First-principles data

Compound & Symmetry & Case & Theory & Result & measured \\
\hline
In2ScZn & P4/mmm & - & DFT-PBEsol & Debye temperature from elastic wave velocities 314.5 K & - \\
lead(II) oxide (PbO) & Pnma & at 3 GPa & rVV10 & calculated energy gap 1.4 eV & PbO (phase not stated) at ambient pressure: band gap 2.76 eV \\